Calculated properties

| Compound | Symmetry | System | Theory | Magnetic moment per atom [μB/atom] |
|---|---|---|---|---|
| Co2ZnSn | Fm-3m | biaxially strained by +2.4% in the (110) plane | HSE06 | 0.87 |